Calculations on the S-Zr pair (S<sub>O</sub>–Zr<sub>Hf</sub>) in monoclinic hafnia (charge -1, spin 1/2, on the O site with 3 Hf at a mean 2.08 Å, about C1 symmetry, nucleus: Hf with 7 O at 2.05 to 2.25 Å, 3.49 Å from the atom with the most spin) with HSE06 (remark: hardly checked against measurements for such a metal; the isotropic part lacks core polarization) yield a ¹⁷⁷Hf principal hyperfine coupling constant (smallest in magnitude) of 6.57 MHz, a ¹⁷⁷Hf A-tensor eigenvalue of intermediate magnitude of 7.18 MHz and a ¹⁷⁷Hf principal hyperfine coupling constant (largest in magnitude) of 7.66 MHz.